Computed values

## a-C:H with a hydrogen content of 36 at.% (simulation cell C96H54), one Ne atom, at one cell's bottleneck, centred 1.65 Å from the nearest atom of the undisturbed glass, closest contact Ne to H 1.85 Å, at the transition state
r2SCAN+rVV10 results
remark: the glass is a bond-switching model
net charge on the Ne atom by Bader partitioning: -0.04 e
maximum displacement magnitude among the glass matrix atoms: 0.37 Å
deformation energy of the glass: 0.21 eV

## the reaction MoO2(acac)* → MoO2* + acac* on Mo(111), acac: acetylacetonate
optB88-vdW//rev-vdW-DF2 results
remark: this method puts whole depositions too far uphill
reaction energy E_rxn, non-interacting separate adsorbates: -0.58 eV

## five-coordinate site of GaF3(01-12), reaction Ga* + 3 F* + 2 PMe3(g) → Ga vacancy + GaF3(PMe3)2(g) at a top Ga atom (originally bonded to 5 F), 2.01 nm² cell
rev-vdW-DF2//r2SCAN+rVV10 results
remark: not checked against measurements
energy change of the overall reaction per etched atom: 1.41 eV

## P42/nmc-phase ZrO2 (tetragonal), clamped to the polar phase's (111) plane at +3% biaxial strain, in its own lowest orientation
DFT (LDA) results
remark: the same calculation in r2SCAN+rVV10 missed its lab check; functionals disagree widely
tr(ε^S)/3 (static, relative): 72.7
static permittivity normal to the film at fixed strain, with its fourfold axis at about 55° to the film's normal: 27.1
lowest principal static κ at fixed strain: 18.5
ε_2^S (static, ε_1^S ≤ ε_2^S ≤ ε_3^S, principal values): 35.4
highest principal component of the static clamped-strain permittivity: 164.2